Computed values

Experiment gives BaS (rock salt, Fm-3m) a band gap of 3.78 eV (indirect). Calculations on B2 BaS with GW (G₀W₀@HSE06) yield a calculated energy band gap of 3.2 eV.

With r²SCAN, we obtain for Na6MgSe4 (space group P63mc) a calculated energy band gap of 2.6 eV.

In the lab, TlI (Cmcm) shows a formation enthalpy of -123.8 kJ/mol (298 K). With r²SCAN, we obtain for NaCl-type TlI a ΔH$_f$ of -0.8 eV atom⁻¹.

With HSE06, we obtain for Bi$_2$CdMnO$_6$ (space group R3) a calculated energy band gap of 2.1 eV.

Calculations on Ni$_4$Be$_4$P (space group P6$_3$/mmc) with r²SCAN yield a magnetization M of 0.0 μ_B/atom.

Calculations on LuOs$_2$Si$_2$ (space group I4/mmm) with r²SCAN yield a ΔH$_f$ of -0.7 eV atom⁻¹.

With r²SCAN, we obtain for ThMnCuGe2 (space group P42/mmc) a max. atomic moment of 3.48 Bohr magnetons, a μ$_{0M}$ of 0.43 T, an absolute spin polarisation at the Fermi level of 32 % and an energy of the lowest non-ferromagnetic order relative to the ferromagnetic state of 101.1 meV per magnetic atom.

With r²SCAN, we obtain for LiMnNb2O6 (space group R3) a mean atomic volume of 11 Å3/atom.

Calculations on Rb$_2$SiBrF$_5$ (space group P4/nmm) with r2SCAN+rVV10 yield an E$_{hull}$ (compound itself excluded from the hull) of 30 meV per atom.

Calculations on NaBaBi (space group P$\bar{6}$2m) with HSE06 yield a calculated direct band gap of 0.90 eV.

With r2SCAN+U, we obtain for LiFeTiO4 (space group Cm) a mean atomic volume of 10 Å3/atom.

Calculations on SmTbMn$_2$O$_6$ (space group P2$_1$/m) with r2SCAN+U+rVV10 yield a mean atomic volume of 12 Å3/atom.

With GGA-PBE, we obtain for LaFePd4 (space group Cmmm) a magnetization M of 0.6 μ_B/atom.

Calculations on MgV2Te2Se (space group Ama2) with r2SCAN linear response, mean field yield a mean-field T_N from linear-response exchange constants of 543 K.

With r2SCAN+U+rVV10, we obtain for Co2FeO3F (space group Ima2) a calculated direct band gap of 2.15 eV.

Calculations on MnPd$_2$F$_6$ (space group P$\bar{3}$1m) with HSE06 yield a max. atomic moment of 4.26 Bohr magnetons, a μ$_{0M}$ of 0.10 T and an energy of the lowest non-ferromagnetic order relative to the ferromagnetic state of -69 meV per magnetic atom.

Calculations on Na2TiO2 (space group P-3m1) with r²SCAN (remark: the magnetic order is undecided) yield a max. atomic moment of 0.71 Bohr magnetons, a μ$_{0M}$ of 0.17 T, an absolute spin polarisation at the Fermi level of 77 % and an energy of the lowest non-ferromagnetic order relative to the ferromagnetic state of 0.1 meV per magnetic atom.

With r2SCAN+rVV10, we obtain for CsAlGe₃O₈ (space group P-3m1) a bulk elastic modulus of 66 GPa.

With r²SCAN, we obtain for LaRuCdH₆ (space group F-43m) (remark: the magnetic order is undecided) a magnetization M of 0.1 μ_B/atom.

With r²SCAN, we obtain for KH4BO4 (space group I-4) a mean atomic volume of 10 Å3/atom.

Calculations on KCoS2 (space group I-42d) with r²SCAN yield a max. atomic moment of 1.66 Bohr magnetons, a μ$_{0M}$ of 0.00 T, an absolute spin polarisation at the Fermi level of 0.0 % and an energy of the lowest non-ferromagnetic order relative to the ferromagnetic state of -157 meV per magnetic atom.

Calculations on Er3NiPd2Sn3 (space group P-62m) with GGA-PBE yield a crystal density of 9.96 g/cc, an E$_{hull}$ (compound itself excluded from the hull) of -23 meV per atom and a D(E$_F$) of 0.37 per eV per atom.

With r²SCAN, we obtain for Li$_2$Ba$_2$Ir$_2$O$_9$ (space group P$\bar{3}$m1) a magnetization M of 0.0 μ_B/atom.

As measured, FeAsO4 (monoclinic, P21/c) has a density of 4.32 g/cm³ (single crystal, specific gravity). With r²SCAN, we obtain for FeAsO$_4$ (space group I4$_1$md) a crystal density of 5.50 g/cc and an E$_{coh}$ of 4.54 eV atom⁻¹.